Calculated properties

PBEsol predicts that Ta substituting for Ca (site 2 of 2) in two-layer pseudowollastonite (CaSiO3) (C2/c) (1 in 6) has a total magnetic moment per cell of 2.965 Bohr magnetons. HISS predicts that the (101) face of barium aluminum telluride (BaAl₂Te₄) (No. 125) (10.5-Å-thick slab) (remark: doubtful: the cells may differ in a second way, such as a distortion that only some of them made, so their differences needn't come from the stated change) has a theoretical electronic band gap of 2.64 eV.